Simulation summary

formula & space group & case & method & remark & result \\
\hline
m-hafnium(IV) oxide & - & N_i defect, overall spin moment 0 μB when the defect charge is -1, 1 μB when it is -2 & r2SCAN meta-GGA & one charge is never the lowest (negative U); one vibration describes it poorly; such values missed their lab check & Huang Rhys factor (charge -1, from the geometry of charge -2) 83; effective phonon energy (charge -1, along the -1/-2 configuration coordinate) 30 meV; effective phonon energy (charge -2, along the -1/-2 configuration coordinate) 30 meV \\
quartz (silicon(IV) oxide) & P3221, no. 154 & Va_Si–Va_O, total spin moment of 0 μB in the +2 charge state and 1 μB in the +1 charge state, with a metastable structure in the +2 charge state & DD-r²SCAN & a lower electronic state was found; it has rearranged away from the named sites; one charge is never the lowest (negative U); an unsure charge correction; one vibration describes it poorly; such values missed their lab check & Huang Rhys factor (charge +2, from the geometry of charge +1) 85; effective phonon energy (charge +2, along the +2/+1 configuration coordinate) 48 meV; Huang Rhys factor (charge +1, from the geometry of charge +2) 110; effective phonon energy (charge +1, along the +2/+1 configuration coordinate) 36 meV \\